{"formula": "SiO2(101) (α-cristobalite, OSiMe3: 2.4 nm⁻², OH: 2.4 nm⁻²)", "case": "C atom (in C5H8O2; bonded to H and 2 C) of reacted acetylacetone (enol) (turned into C6H11O2 (with CH3 from the slab, on Si)), adsorption density 0.61 nm⁻²", "xc": "r2SCAN on r2SCAN+rVV10 geometries", "remark": "one of several forms of this termination; other products may be lower", "Bader charge of C (ground state) [e]": 0.03, "Bader charge of C (with the core hole, counting its charge) [e]": -1.25, "adsorbate's gain of Bader electrons with the core hole (which overstates the charge transfer)": 0.20}
{"formula": "clean Ru(0001)", "case": "C atom (in C2H6N; bonded to 3 H and N; one of 2 alike) of reacted Ta(NMe2)5 (split into C8H24N4Ta (on Ru) and C2H6N (on Ru)), adsorption density 0.99 nm⁻²", "xc": "r2SCAN on r2SCAN+rVV10 geometries", "remark": "other products may be lower", "Bader charge of C (ground state) [e]": 0.31, "Bader charge of C (with the core hole, counting its charge) [e]": -0.77, "adsorbate's gain of Bader electrons with the core hole (which overstates the charge transfer)": 0.65, "range of the initial-state C 1s shifts over the like atoms (highest less lowest) [eV]": 0.06}